1. La₂YAg (space group C2/m), point defect Agᵢ×, vs. pure elements, 32 atoms/cell: DFT-r2SCAN formation energy 0.06 eV
2. FrNiBr₃ (space group P6₃/mmc), point defect Ni_Br×, vs. pure elements, 30 atoms/cell: r2SCAN+rVV10 (remark: doubtful: it includes the strain energy of another functional's geometry) formation energy 5.26 eV